crystal, system, theory, result
Si, "Pt_Si, charge +1, spin 1/2, about C3v symmetry, nucleus: Si with 3 Si at 2.35 to 2.36 Å and 1 Pt at 2.37 Å, with the most spin", HSE, net spin on the atom (in its Voronoi cell) 0.230 electrons; net s spin on the atom (in its PAW sphere) 0.011 electrons; net p spin on the atom (in its PAW sphere) 0.090 electrons
4H-CSi, "Y_Si, 4H polytype, charge 0, spin 1/2, on the quasi-cubic site of Si, about Cs symmetry, nucleus: Si with 4 C at 1.87 to 1.89 Å, 4.46 Å from the atom with the most spin, mean of 2 alike", r2SCAN on HSE06 geometries, net spin on the atom (in its Voronoi cell) 0.011 electrons